When HgZnSn$_{2}$As$_{4}$ [I-4, no. 82] is calculated with r2SCAN+rVV10, the incompressibility is 61 GPa.
When Zr$_{4}$Zn$_{3}$ [P6/mmm, no. 191] is calculated with r2SCAN, the incompressibility is 103 GPa.
When NiCuAl [Cmcm, no. 63] is calculated with r2SCAN, the incompressibility is 170 GPa.
When MgHg2CdSe4 [I-42m] is calculated with r2SCAN, the incompressibility is 50 GPa.
We ran r2SCAN on Lu$_{2}$ZrO$_{5}$ [C2/c, no. 15] and found that its incompressibility is 166 GPa.
We ran r2SCAN on scheelite-type hafnium silicate and found that its incompressibility is 257 GPa.
When La$_{3}$AlSn$_{3}$ [C2/m, no. 12] is calculated with r2SCAN+rVV10, the incompressibility is 62 GPa.
We ran PBEsol on LaPdIn$_{5}$ [P4/mmm, no. 123] and found that its incompressibility is 70 GPa.
We ran r2SCAN on CaPtAl$_{3}$ [I4mm, no. 107] and found that its incompressibility is 86 GPa.
When GeSiS$_{4}$ [P2$_{1}$/c, no. 14] is calculated with r2SCAN, the incompressibility is 9 GPa.
We ran r2SCAN on BaRh$_{2}$Ge$_{4}$S$_{6}$ [Pbca, no. 61] and found that its incompressibility is 80 GPa.
When AgGeAsSe [R3m] is calculated with r2SCAN, the incompressibility is 58 GPa.
We ran r2SCAN on SmHf$_{2}$Rh$_{3}$ [P4/mmm, no. 123] and found that its incompressibility is 148 GPa.
When La$_{5}$Os$_{2}$O$_{12}$ [C2/m, no. 12] is calculated with r2SCAN, the incompressibility is 150 GPa.
When Sc$_{6}$GeTe$_{5}$ [P-62m, no. 189] is calculated with r2SCAN, the incompressibility is 67 GPa.
We ran r2SCAN on Ti$_{8}$O [P-3m1, no. 164] and found that its incompressibility is 132 GPa.